Se4O9 (R-3), -1% biaxial strain in the (0001) plane by rVV10 => calculated bandgap 1.27 eV